Q: What does r²SCAN+rVV10 give for the reaction Y* + F* + SiBr4(g) → YBr* + SiFBr3(g) at a top Y atom (originally bonded to 8 F) on YF3 surface with (010) orientation (lateral cell area of 1.66 nm²) (remark: not checked against measurements)?
A: The reaction energy of the ligand uptake step is -0.48 eV.

Q: What does RPBE//r²SCAN+rVV10 give for the reaction ZrH* + F* + SiH4(g) → ZrH2* + SiH3F(g) at a top Zr atom (originally bonded to 6 F; already out on the surface, 6.4 Å from its lattice site) on fluorinated monoclinic ZrO2(-111) surface at a F coverage of 18.0 nm⁻² (for a reconstructed variant of the surface, lateral cell area 1.33 nm²) (remark: not checked against measurements; includes a rearrangement of the surface; the surface has many rebuilt forms, and lower ones may exist; the surface is metastable, as it has a lower form)?
A: The reaction energy of the ligand uptake step is 0.41 eV.

Task: estimate the HSE06-D3(BJ)//r²SCAN+rVV10 result for the reaction Pb(OCH3)* + F* + Si(CH3)3(OCH3)(g) → Pb(OCH3)2* + SiF(CH3)3(g) at a top Pb atom (originally bonded to 7 F) on β-phase PbF2(111) (lateral cell area of 1.35 nm²) (remark: not checked against measurements; may include a rearrangement of the surface).
Answer: reaction energy of the ligand uptake step 0.06 eV

Q: What does r²SCAN+rVV10 give for the reaction Ti* + Htfac(g) → Ti(tfac)* + H* (on O) (tfac = trifluoroacetylacetonate) at a top Ti atom (originally bonded to 5 O) on bare anatase TiO2(101) (1.55 nm² cell) (remark: not checked against measurements)?
A: The reaction energy of the ligand uptake step is -1.49 eV.

Q: What does rev-vdW-DF2//r²SCAN+rVV10 give for the reaction Hf(NMe2)* + F* + HNMe2(g) → Hf(NMe2)2* + HF(g) at a top Hf atom (originally bonded to 6 F) on amorphous HfOF2 (lateral cell area of 1.39 nm²) (remark: not checked against measurements; one site of one small amorphous model)?
A: The reaction energy of the ligand uptake step is 0.72 eV.

Task: estimate the r²SCAN+rVV10 result for the reaction Cr(CH3COO)2* + CH3COOH(g) → Cr(CH3COO)3* + H* (on O) at a top Cr atom (originally bonded to 5 O) on Cr2O3(01-12) at zero adsorbate coverage (lateral cell area of 1.32 nm²) (remark: not checked against measurements; a state may be metastable; the last uptake includes an O atom's return to its site).
Answer: reaction energy of the ligand uptake step -2.50 eV

Q: What does rev-vdW-DF2//r²SCAN+rVV10 give for the reaction NiCl2* + PMe3(g) → NiCl2(PMe3)* at the added Ni atom (originally bonded to 3 Ni) on Ni(111) (one adatom) (lateral cell area of 1.30 nm²) (remark: not checked against measurements; a state may be metastable)?
A: The reaction energy of the ligand uptake step is -1.73 eV.

Task: estimate the ωB97M-V//r²SCAN+rVV10 result for the reaction In* + F* + Htfac(g) → In(tfac)* + HF(g) (tfac = trifluoroacetylacetonate) at a top In atom (originally bonded to 6 F) on InF3 surface with (01-12) orientation (lateral cell area of 1.17 nm²) (remark: not checked against measurements).
Answer: reaction energy of the ligand uptake step -0.47 eV

Q: What does ωB97M-V//r²SCAN+rVV10 give for the reaction Cu* + Cl* + HBr(g) → CuBr* + HCl(g) at a top Cu atom (originally bonded to 3 Cl) on CuCl surface with (110) orientation (lateral cell area of 1.60 nm²) (remark: not checked against measurements; the whole slab distorted, so it may not be the real surface)?
A: The reaction energy of the ligand uptake step is -0.25 eV.

Q: What does r²SCAN+rVV10 give for the reaction Mg(CH3)* + F* + CH4(g) → Mg(CH3)2* + HF(g) at a top Mg atom (originally bonded to 3 O and 3 F) on fluorinated MgO(111), with 13.1 F per nm² (lateral cell area of 1.22 nm²) (remark: not checked against measurements)?
A: The reaction energy of the ligand uptake step is 3.31 eV.

Task: estimate the rev-vdW-DF2//r²SCAN+rVV10 result for the reaction Li* + F* + iPrOH(g) → Li(OiPr)* + HF(g) at a top Li atom (originally bonded to 5 F) on LiF surface with (100) orientation (lateral cell area of 1.18 nm²) (remark: not checked against measurements).
Answer: reaction energy of the ligand uptake step 1.03 eV

Task: estimate the RPBE//r²SCAN+rVV10 result for the reaction NiI* + F* + SiI4(g) → NiI2* + SiFI3(g) at a top Ni atom (originally bonded to 5 F) on NiF2 surface with (110) orientation (lateral cell area of 1.20 nm²) (remark: not checked against measurements).
Answer: reaction energy of the ligand uptake step 0.03 eV

Task: estimate the r²SCAN+rVV10 result for the reaction Sc(OCH3)2* + F* + Si(CH3)3(OCH3)(g) → Sc(OCH3)3* + SiF(CH3)3(g) at a top Sc atom (originally bonded to 6 F) on six-coordinated surface site of ScF3(100) (lateral cell area of 1.62 nm²) (remark: not checked against measurements).
Answer: reaction energy of the ligand uptake step -0.03 eV

Q: What does HSE06-D3(BJ)//r²SCAN+rVV10 give for the reaction SnH3* + F* + SiH4(g) → SnH4* + SiH3F(g) at a top Sn atom (originally bonded to 6 F) on SnF4 surface with (001) orientation (lateral cell area of 1.65 nm²) (remark: not checked against measurements; a state may be metastable)?
A: The reaction energy of the ligand uptake step is 0.04 eV.

Task: estimate the ωB97M-V//r²SCAN+rVV10 result for the reaction AlCl3* + DME(g) → AlCl3(DME)* (DME = 1,2-dimethoxyethane) at a top Al atom (originally bonded to 3 O) on bare α-Al2O3(0001) (1.37 nm² cell) (remark: not checked against measurements; a state may be metastable).
Answer: reaction energy of the ligand uptake step 0.49 eV

Task: estimate the HSE06-D3(BJ)//r²SCAN+rVV10 result for the reaction Ba* + F* + Si(CH3)3(OCH3)(g) → Ba(OCH3)* + SiF(CH3)3(g) at a top Ba atom (originally bonded to 7 F) on BaF2 surface with (111) orientation (lateral cell area of 1.48 nm²) (remark: not checked against measurements).
Answer: reaction energy of the ligand uptake step 0.30 eV